## an O vacancy near the interface of amorphous ZrO2 on amorphous Al2O3, 0.1 Å into the amorphous Al2O3 from interface 1, at a site bonded to 2 Al + 1 Zr
HISS results
remark: one site in one model; one charge is only metastable; the glass itself may hold the carrier; the same calculation in HSE06 missed its lab check
transition level above valence band of amorphous ZrO2 (-1/-2): 5.95 eV

## α-cristobalite SiO2(101) surface with 4.9 single silanol groups/nm², reaction Mg-O-H* + InMe3 → Mg-O-InMe2* + CH4 (next cycle's ligand exchange; following O-H* + MgCp2 → O-Mg(C5H5)* + CpH and then O-Mg(C5H5)* + H2O → O-Mg(OH)* + CpH; the grafted Mg is bonded to two O and one OH of the surface), in-plane supercell area of 1.63 nm²
HSE06-D3(BJ)//r2SCAN+rVV10 results
remark: the reference surface relaxed to a lower form; the starting fragment isn't quite the equation's
computed gap of the thin slab with its surface states (before the step): 6.62 eV
highest occupied level of the slab (before the step, relative to vacuum): -7.90 eV
lowest unoccupied level of the slab (before the step, relative to vacuum): -1.29 eV
computed gap of the thin slab with its surface states (at the transition state): 5.73 eV
computed gap of the thin slab with its surface states (after the step, with any gaseous product gone): 5.67 eV
highest occupied level of the slab (after the step, with any gaseous product gone, relative to vacuum): -6.91 eV

## a-GaZnO (Ga:Zn = 1:5), O atom (bonded to 1 Ga and 3 Zn; 2.98 Å from the defect) at interstitial H (charge +1; as a hydroxyl; nearest metals Zn at 2.3 Å, Zn at 2.3 Å, Zn at 2.5 Å, Zn at 2.6 Å and Zn at 2.6 Å)
r²SCAN results
remark: such values missed their lab check; a learned potential made the glass
quadrupole coupling C_Q of ¹⁷O: 2.83 MHz
field-gradient asymmetry η: 0.59

## GaN (gallium(III) nitride), F-Be pair (F_i–Be_Ga), charge -1, spin 1/2, about Cs symmetry, nucleus: N with 3 Ga at 1.87 to 1.92 Å and 1 F at 2.05 Å, with the most spin
DD-PBE0 on HSE06 geometries results
isotropic ¹⁴N hyperfine coupling a: 29.5 MHz
axial ¹⁴N hyperfine coupling b (A∥ = a + 2b): 38.1 MHz
quadrupole coupling eQVzz/h of ¹⁴N: 3.58 MHz
net spin on the atom (in its Voronoi cell): 0.748 electrons

## reaction CoCp2* → Co(Cp)* + (Cp)* on Co/Si-terminated CoSi(100) precovered with 20.5 Co per nm², in-plane cell area 1.56 nm²
rev-vdW-DF2 results
remark: this method missed its lab check on clean surfaces' barriers; it may split as it lands; the path may rise further; only an estimate, as no saddle converged
activation barrier from the adsorbed reactant: 0.91 eV

## amorphous In-Ga-Zn oxide (In:Ga:Zn = 5:1:6), In atom (neighbours O at 2.04, 2.04, 2.06 and 2.06 Å; nearest metal Ga at 3.16 Å; 2.24 Å from the defect) at an O vacancy (charge +2; the missing O was bonded to 2 In and 2 Zn; nearest metals Zn at 2.2 Å, In at 2.2 Å, Zn at 2.6 Å, In at 2.6 Å and Ga at 3.3 Å)
r²SCAN results
remark: not checked against measurements; a learned potential made the glass; without the cell's charged background, about 0.2 eV higher per unit of positive charge; with the core hole its sign may differ
initial-state In 1s binding-energy shift (relative to its element's mean in the defect-free film): 0.62 eV
initial-state In 1s binding-energy shift (relative to the same atom without the defect): 0.41 eV

## InGaZnO4 (indium gallium zinc oxide) (P2/m), Rh on the Ga site, Ga and Zn ordered in rows, charge -1, spin 1/2, about Cs symmetry, nucleus: Ga with 5 O at 1.92 to 1.98 Å, 3.1 Å from the atom with the most spin
DD-PBE0 on HSE06 geometries results
remark: the isotropic part lacks core polarization
isotropic ⁶⁹Ga hyperfine coupling a: -12.7 MHz
axial ⁶⁹Ga hyperfine coupling b (A∥ = a + 2b): 0.40 MHz

## HfS2 (P-3m1) with Br on 2.08% of the S sites (6.2×10²⁰ cm⁻³), bulk layered crystal, periodic array of neutral dopants, at the undoped r2SCAN+rVV10 lattice, no spin-orbit coupling
TASK on r2SCAN+rVV10 geometries results
remark: not checked against measurements
Fermi level above the conduction band edge (undoped host with as many electrons in rigid bands): 0.112 eV
density of states at the Fermi level (undoped host with as many electrons in rigid bands): 9.5e+21 per eV per cm³

## 4H-SiC(0001), with one OH on each top Si atom, band of the O-H stretch of hydrogen-bonded OH bonded to Si (the 2nd highest in wavenumber of 3 such; one mode per cell) at the reacting site after the step O-H* + HfCl4 → O-HfCl3* + HCl, 1.0 nm² cell
PBEsol results
remark: not checked against measurements; an idealized termination; the product may have lower forms
infrared intensity (per cell, field normal to the surface): 270 km/mol

## gas-phase dissociative ionization e⁻ + MgCpPh → MgCp + Ph⁺ + 2 e⁻
r2SCAN-D4//ωB97X-D3(BJ) results
remark: not checked against measurements
thermochemical threshold energy at 0 K: 11.09 eV

## MoC (molybdenum monocarbide) (P-6m2), vacancy-assisted In migration, at a Mo lattice site with a paired Mo vacancy, rich limits bounded by the pure elements or by spontaneously forming vacancies, no competing compounds included
RPBE on r2SCAN geometries results
remark: the same calculation in r2SCAN missed its lab check; diffusion in real samples may be far faster
activation energy of diffusion with equilibrium vacancies (Mo-rich): 8.23 eV
activation energy of diffusion with equilibrium vacancies (C-rich): 7.87 eV

## Bi substituting for Ru in amorphous Ru80P20, site average
PBEsol on r2SCAN geometries results
remark: not checked against measurements; a learned potential made the glass; some hops end in hardly any well; only 2 sites gave a value; sites were chosen for an easy hop of the host's atom
barrier to hop into a neighbouring Ru vacancy: 0.50 eV

## amorphous In2O3, O atom (bonded to 4 In at 2.12 to 2.17 Å), defect-free, quenched sample 6
LAK on r2SCAN geometries results
remark: such values missed their lab check; a learned potential made the glass; the sign means little, as η is near 1
quadrupole coupling C_Q of ¹⁷O: -1.69 MHz

## the reaction Sc(N(CH3)2)* → Sc(CH3NCH2)* + H* on Sc/Si-terminated ScSi(010) (axes c < a < b)
RPBE//rev-vdW-DF2 results
remark: the barrier may be too low, as DFT didn't follow the whole path
activation barrier from the adsorbed reactant: 0.71 eV

## monoclinic zirconium oxide, Ge-F pair (Ge_Zr–F_O), charge 0, spin 1/2, on the O site with 3 Zr at a mean 2.09 Å, about C1 symmetry, nucleus: O with 1 Ge at 1.83 Å and 2 Zr at 2.07 to 2.17 Å, 1.83 Å from the atom with the most spin
DD-PBE0 on HSE06 geometries results
remark: this charge is never the stable one
isotropic ¹⁷O hyperfine coupling a: -43.6 MHz
axial ¹⁷O hyperfine coupling b (A∥ = a + 2b): -11.8 MHz
quadrupole coupling eQVzz/h of ¹⁷O: -3.97 MHz
net spin on the atom (in its Voronoi cell): 0.069 electrons

## pristine Ir(111), loss peak (mostly the C-H stretch of CH3 bonded to O) in the infrared difference spectrum (after less before, reacting groups only, field normal to the surface, 20 cm-1 line width) of the step OMe* + H* → MeOH (earlier: MeOH dissociates at a bond to H), in-plane cell area of 1.0 nm²
r2SCAN+rVV10 results
remark: such values missed their lab check in r2SCAN+rVV10; the product may have lower forms
harmonic wavenumber: 3031 cm-1